Sc<sub>3</sub>BiSeS<sub>5</sub> (space group P2<sub>1</sub>/m, No. 11) was studied in DFT (r2SCAN), where its ΔE<sub>mix</sub> vs. P21/m Sc<sub>3</sub>BiS<sub>6</sub> and P21/m Sc<sub>3</sub>BiSe<sub>6</sub> equals -0.364 meV atom⁻¹.